According to phonons alone in r2SCAN, at 300 K, CaLaZn$_{10}$ (Pmmm) has a r2SCAN electron mean free path at room temperature, including any spin-orbit correction of 8.0 nm and a phonon-limited electrical resistivity at room temperature of 21.74 uOhm cm.
According to HSE06, Ra$_{2}$Si (Pnma) has a ΔH$_{f}$ of -0.19 eV/atom.